Computed values

| compound | symmetry | system | functional | remark | aluminum-27 A-tensor principal value closest to zero [MHz] | ²⁷Al principal hyperfine constant Aii (middle in magnitude) [MHz] | largest-magnitude principal value of the ²⁷Al hyperfine tensor [MHz] |
|---|---|---|---|---|---|---|---|
| wurtzite AlN | P63mc | Mg on Al's site next to a vacancy of N, charge +1, spin 1/2, about Cs symmetry, nucleus: Al with 4 N at 1.86 to 1.92 Å, 2.97 Å from the atom with the most spin, mean of 2 alike | HSE | rough, as it's sensitive to the k-mesh; the isotropic part lacks core polarization | 8.37 | 8.48 | 10.3 |
| alpha-alumina | - | Ir dopant on an Al site, charge +3, spin 3/2, about C3 symmetry, nucleus: Al with 6 O at 1.78 to 2.12 Å, 2.92 Å from the atom with the most spin, mean of 3 alike | HSE | the isotropic part lacks core polarization | 1.05 | 1.24 | 3.95 |